DFT results

[r2SCAN+rVV10] tetradymite-type Sb2SeTe2 [R-3m], W on the Sb site, 1 in 14: net spin moment of the cell = 3 μB, largest spin moment on one atom = 1.854 μB
[BEEF-vdW] Sb2Se2Te [R3m], Re on the Sb site (next to 6 Se), 7.14% Re: net spin moment of the cell = 2.007 μB, largest spin moment on one atom = 1.399 μB